Calculated properties

1. Pd6SnBi2 in Pnma, wavelength: 633, thickness: 10: r2SCAN+rVV10 b* component in CIE L*a*b* color space 5, chroma in the L*a*b* color space 5, total solar absorptance of a smooth, flat surface 37 %, light transmittance τ_v of a layer of thickness 10 nm under daylight illumination 26 %, energy width of the hyperbolic regime 0.00 eV, ΔR between polarizations at 633 nm 2 points
2. rhombohedral Sc6Se5 (scandium selenide) in R3m, no. 160: r2SCAN shear modulus 44 GPa, elastic modulus (E) 112 GPa
3. tetragonal calcium dicarbide in I4/mmm, no. 139: r2SCAN magnetic moment per atom 0.0 μ_B/atom
4. orthorhombic Ta2Ni3S8 (tantalum nickel sulfide) in Pbam, no. 55: r2SCAN+rVV10 compression modulus 41 GPa
5. YMgNi4 in F-43m: r2SCAN E_form -0.3 eV per atom
6. orthorhombic LiO4SiV in Cmcm, no. 63: r2SCAN+U shear modulus 83 GPa, elastic modulus (E) 211 GPa
7. ZnAlSbTe in R3m: HSE06 with spin-orbit coupling theoretical E_gap 1.8 eV
8. cubic Cd6RhO8 (cadmium rhodium oxide) in Fm-3m, no. 225: r2SCAN E_form -1.2 eV per atom